an O vacancy with added H and F near the interface of Al2O3 on GaN(0001), 0.8 Å into the amorphous Al2O3 from interface 1, the Ga face, (0001), of GaN against Al2O3 by r2SCAN (remark: one site in one model; a lower structure may be missing; not checked against measurements) -> passivation reaction energy (negative if exothermic) exchanging atoms with H2 molecules and F2 molecules (Fermi level at mid-gap of GaN) -5.31 eV, passivation reaction energy (negative if exothermic) from HF (Fermi level at mid-gap of GaN) -2.50 eV